Computed values

Formula; Space group; Method; K/μ; Longitudinal sound velocity [km s⁻¹]; Transverse speed of sound [km s⁻¹]; v_m [km s⁻¹]; Debye temperature [K]; Minimal lattice thermal conductivity (k_min) [W/mK]
MgZnV₄O₁₀; Amm2, No. 38; r²SCAN+U; 2.91; 6.67; 3.24; 3.64; 465; 1.3